Computed values

GGA-PBEsol predicts that Zn2SSe (Pmn21, no. 31) (+0.8% biaxial strain in the (010) plane) has a static permittivity of 9.6. Experiment gives unstrained MgTe (β, wurtzite, P63mc) a static permittivity of 6.1. GGA-PBE gives wurtzite MgTe (P63mc) (+2% biaxial strain in the (0001) plane, other dimensions held) a static permittivity of 8.3. In experiments on TiO2 (P42/mnm), the static permittivity is 85 (rutile, ceramic, 99.5% TiO2). LDA gives rutile TiO2 (P42/mnm) a static permittivity of 179.7. Experimentally, unstrained Si3N4 (P63/m) has a static permittivity of 7.9 (ceramic, hot-pressed, at 10 GHz). GGA-PBEsol gives beta-silicon nitride (P63/m, no. 176) (-2.4% biaxial strain in the (0001) plane, other dimensions held) a static permittivity of 8.2. Experiment gives unstrained SiO2 (amorphous, quartz glass) a static permittivity of 3.8. GGA-PBE gives orthorhombic tridymite (SiO2) (C2221) (+1.2% biaxial strain in the (001) plane) a static permittivity of 3.9. GGA-PBE predicts that MgPbSSe (R3m, no. 160) (remark: doubtful) has a static permittivity of 47.3. GGA-PBE gives Ba2TiSnO6 (Fm-3m, no. 225) (on the lattice of Ba2ZrSnO6) a static permittivity of 115.2. LDA gives Ba2ZrTiO6 (I4mm, no. 107) (on the lattice of Pb2ZrTiO6) a static permittivity of 133.0. GGA-PBE predicts that Sc2InGaO6 (P-3m1, no. 164) (-0.75% uniaxial strain along [0001]) has a static permittivity of 28.8. r²SCAN predicts that α-lithium aluminate (-0.5% uniaxial strain along [0001]) has a static permittivity of 10.9. GGA-PBE gives YScInN3 (P3m1, no. 156) a static permittivity of 50.8. As measured, Ge3N4 (phase not stated) has a static permittivity of 6.5 (film). GGA-PBEsol gives beta-Ge3N4 (P63/m) (-3.6% biaxial strain in the (0001) plane) a static permittivity of 10.8. In experiments on ZrO2 (phase not stated), the static permittivity is 25 (gate dielectric). GGA-PBEsol gives ZrO2 (Pca21) (at 7.5 GPa) a static permittivity of 23.4. As measured, ZrS2 (CdI2 type, P-3m1) has a static permittivity of 34.5 (in the basal plane, 298 K, infrared reflectance). GGA-PBEsol predicts that zirconium disulfide (Pca21, no. 29) (remark: doubtful) has a static permittivity of 25.4. In the lab, unstrained SnS2 (P-3m1) shows a static permittivity of 17.8 (in the basal plane, infrared reflectivity). r²SCAN predicts that SnS2 (Fd-3m) (+2% uniaxial strain along [110], other dimensions held) has a static permittivity of 12.8. GGA-PBEsol gives GaAl5N6 (Pm, no. 6) a static permittivity of 8.7.